First-principles data

When Li5H4 (space group P-3m1) is calculated with r²SCAN+rVV10, the minimum plasma energy over polarizations is 0.67 eV, the middle principal plasma frequency normalised by the highest is 1, the flat-surface absorptance averaged over the solar spectrum is 68 %, the visible light transmission (VLT) at 10 nm film thickness is 88 %, the negative of the ratio of the real to the imaginary part of the permittivity at 633 nm is 0.00 and the reflectivity at 633 nm is 7 %.